[r2SCAN+rVV10] In11S16 in P-4m2, (110) facet: ionisation energy = 5.97 eV
[r2SCAN] ErHPo in P-6m2, (11-22) surface (remark: 4f levels left out): ionisation energy = 4.55 eV
[r2SCAN] Cu2SiTe3 in Cc, (010) surface: ionisation energy = 4.64 eV
[r2SCAN] Sr2PdO3 in Immm, (001) surface: ionisation energy = 2.98 eV
[r2SCAN+rVV10] MgHg3Te4 in P-43m, (100) facet: ionisation energy = 5.53 eV
[r2SCAN+U] MgCo2O4 in Fd-3m, (100) facet, spin-paired calculation: ionisation energy = 5.62 eV
[r2SCAN+rVV10] TlIn5S6 in P2_1/m, (101) facet: ionisation energy = 5.56 eV
[r2SCAN] Cu6TaNbTe8 in P-4m2, (110) surface: ionisation energy = 4.54 eV
[r2SCAN+rVV10] Li2CdSnSe4 in Pmn2_1, (010) facet: ionisation energy = 6.01 eV
[r2SCAN+rVV10] cerussite (PbCO3), (101) facet: ionisation energy = 6.14 eV
[r2SCAN] Sr2TaN3 in C2/c, (010) facet: ionisation energy = 2.45 eV
[r2SCAN] SmZnPO in R-3m, (0001) facet (remark: 4f levels left out): ionisation energy = 4.59 eV
[r2SCAN+rVV10] La2NBr2F in Ibam, (010) surface: ionisation energy = 6.32 eV
[r2SCAN] TaNbO5 in Pnma, (201) facet: ionisation energy = 7.40 eV
[r2SCAN+rVV10] Nb2SiTe4 in P-1, (010) surface: ionisation energy = 4.59 eV
[r2SCAN] Cd3BeS4 in I-42m, (102) facet: ionisation energy = 6.38 eV